{"compound": "K3SbTe3", "space_group": "P213, cubic", "system": "temperature: 600, bands: hse06, doping: 21", "method": "Boltzmann transport at a constant relaxation time (r²SCAN's bands fitted to HSE06's, without spin-orbit coupling)", "Seebeck coefficient with 10²¹ electrons per cm³ at 600 K from the bands alone [μV/K]": -123, "conductivity mass with 10²¹ electrons per cm³ at 600 K [mₑ]": 9.13, "complexity factor with 10²¹ electrons per cm³ at 600 K": 0.1, "peak power factor with electrons at 600 K for 10 fs [μW/(cm K²)]": 6.2, "peak power factor with electrons at 600 K for 10 fs along the best axis [μW/(cm K²)]": 6.2, "ratio of the best axis's peak power factor with electrons at 600 K to the worst axis's at that doping": 1.0}
{"compound": "CuScOSe", "space_group": "P4/nmm, tetragonal", "system": "temperature: 600, bands: hse06, doping: 21", "method": "Boltzmann transport at a constant relaxation time (r²SCAN's bands fitted to HSE06's, with spin-orbit coupling)", "Seebeck coefficient with 10²¹ electrons per cm³ at 600 K from the bands alone [μV/K]": -162, "conductivity mass with 10²¹ electrons per cm³ at 600 K [mₑ]": 1.31, "complexity factor with 10²¹ electrons per cm³ at 600 K": 4.2, "peak power factor with electrons at 600 K for 10 fs [μW/(cm K²)]": 56.4, "peak power factor with electrons at 600 K for 10 fs along the best axis [μW/(cm K²)]": 70.9, "ratio of the best axis's peak power factor with electrons at 600 K to the worst axis's at that doping": 1.5}
{"compound": "AgGe2SbTe4", "space_group": "R-3m, rhombohedral", "system": "temperature: 600, bands: hse06, doping: 21", "method": "Boltzmann transport at a constant relaxation time (r²SCAN's bands fitted to HSE06's, with spin-orbit coupling)", "Seebeck coefficient with 10²¹ electrons per cm³ at 600 K from the bands alone [μV/K]": -82, "conductivity mass with 10²¹ electrons per cm³ at 600 K [mₑ]": 0.26, "complexity factor with 10²¹ electrons per cm³ at 600 K": 13.3, "peak power factor with electrons at 600 K for 10 fs [μW/(cm K²)]": 89.2, "peak power factor with electrons at 600 K for 10 fs along the best axis [μW/(cm K²)]": 102.7, "ratio of the best axis's peak power factor with electrons at 600 K to the worst axis's at that doping": 1.2}
{"compound": "LuCu4Sc3O4Se4", "space_group": "P4mm, tetragonal", "system": "temperature: 600, bands: hse06, doping: 21", "method": "Boltzmann transport at a constant relaxation time (r²SCAN's bands fitted to HSE06's, with spin-orbit coupling)", "Seebeck coefficient with 10²¹ electrons per cm³ at 600 K from the bands alone [μV/K]": -106, "conductivity mass with 10²¹ electrons per cm³ at 600 K [mₑ]": 1.38, "complexity factor with 10²¹ electrons per cm³ at 600 K": 1.7, "peak power factor with electrons at 600 K for 10 fs [μW/(cm K²)]": 25.6, "peak power factor with electrons at 600 K for 10 fs along the best axis [μW/(cm K²)]": 29.5, "ratio of the best axis's peak power factor with electrons at 600 K to the worst axis's at that doping": 1.3}
{"compound": "CaTe2", "space_group": "Pa-3, cubic", "system": "temperature: 600, bands: hse06, doping: 21", "method": "Boltzmann transport at a constant relaxation time (r²SCAN's bands fitted to HSE06's, with spin-orbit coupling)", "Seebeck coefficient with 10²¹ electrons per cm³ at 600 K from the bands alone [μV/K]": -195, "conductivity mass with 10²¹ electrons per cm³ at 600 K [mₑ]": 4.99, "complexity factor with 10²¹ electrons per cm³ at 600 K": 0.9, "peak power factor with electrons at 600 K for 10 fs [μW/(cm K²)]": 21.5, "peak power factor with electrons at 600 K for 10 fs along the best axis [μW/(cm K²)]": 21.5, "ratio of the best axis's peak power factor with electrons at 600 K to the worst axis's at that doping": 1.0}
{"compound": "realgar (tetraarsenic tetrasulfide)", "system": "temperature: 600, bands: hse06, doping: 21", "method": "Boltzmann transport at a constant relaxation time (r²SCAN's bands fitted to HSE06's, with spin-orbit coupling)", "Seebeck coefficient with 10²¹ electrons per cm³ at 600 K from the bands alone [μV/K]": -74, "conductivity mass with 10²¹ electrons per cm³ at 600 K [mₑ]": 2.25, "complexity factor with 10²¹ electrons per cm³ at 600 K": 0.4, "peak power factor with electrons at 600 K for 10 fs [μW/(cm K²)]": 12.0, "peak power factor with electrons at 600 K for 10 fs along the best axis [μW/(cm K²)]": 20.4, "ratio of the best axis's peak power factor with electrons at 600 K to the worst axis's at that doping": 3.1}
{"compound": "RhPTe", "space_group": "P213, cubic", "system": "temperature: 600, bands: hse06, doping: 21", "method": "Boltzmann transport at a constant relaxation time (r²SCAN's bands fitted to HSE06's, with spin-orbit coupling)", "Seebeck coefficient with 10²¹ electrons per cm³ at 600 K from the bands alone [μV/K]": -174, "conductivity mass with 10²¹ electrons per cm³ at 600 K [mₑ]": 1.42, "complexity factor with 10²¹ electrons per cm³ at 600 K": 4.4, "peak power factor with electrons at 600 K for 10 fs [μW/(cm K²)]": 60.0, "peak power factor with electrons at 600 K for 10 fs along the best axis [μW/(cm K²)]": 60.0, "ratio of the best axis's peak power factor with electrons at 600 K to the worst axis's at that doping": 1.0}
{"compound": "RhGeTe", "space_group": "Pbca, orthorhombic", "system": "temperature: 600, bands: hse06, doping: 21", "method": "Boltzmann transport at a constant relaxation time (r²SCAN's bands fitted to HSE06's, with spin-orbit coupling)", "Seebeck coefficient with 10²¹ electrons per cm³ at 600 K from the bands alone [μV/K]": -69, "conductivity mass with 10²¹ electrons per cm³ at 600 K [mₑ]": 0.88, "complexity factor with 10²¹ electrons per cm³ at 600 K": 1.6, "peak power factor with electrons at 600 K for 10 fs [μW/(cm K²)]": 9.4, "peak power factor with electrons at 600 K for 10 fs along the best axis [μW/(cm K²)]": 17.2, "ratio of the best axis's peak power factor with electrons at 600 K to the worst axis's at that doping": 1.3}
{"compound": "calcium carbide (CaC2)", "space_group": "Pa-3, cubic", "system": "temperature: 600, bands: hse06, doping: 21", "method": "Boltzmann transport at a constant relaxation time (r²SCAN's bands fitted to HSE06's, with spin-orbit coupling)", "Seebeck coefficient with 10²¹ electrons per cm³ at 600 K from the bands alone [μV/K]": -81, "conductivity mass with 10²¹ electrons per cm³ at 600 K [mₑ]": 0.74, "complexity factor with 10²¹ electrons per cm³ at 600 K": 2.7, "peak power factor with electrons at 600 K for 10 fs [μW/(cm K²)]": 28.0, "peak power factor with electrons at 600 K for 10 fs along the best axis [μW/(cm K²)]": 28.0, "ratio of the best axis's peak power factor with electrons at 600 K to the worst axis's at that doping": 1.0}
{"compound": "CsKSb2S4", "space_group": "C2", "system": "temperature: 600, bands: hse06, doping: 21", "method": "Boltzmann transport at a constant relaxation time (r²SCAN's bands fitted to HSE06's, with spin-orbit coupling)", "Seebeck coefficient with 10²¹ electrons per cm³ at 600 K from the bands alone [μV/K]": -123, "conductivity mass with 10²¹ electrons per cm³ at 600 K [mₑ]": 0.98, "complexity factor with 10²¹ electrons per cm³ at 600 K": 3.7, "peak power factor with electrons at 600 K for 10 fs [μW/(cm K²)]": 43.7, "peak power factor with electrons at 600 K for 10 fs along the best axis [μW/(cm K²)]": 64.4, "ratio of the best axis's peak power factor with electrons at 600 K to the worst axis's at that doping": 14.4}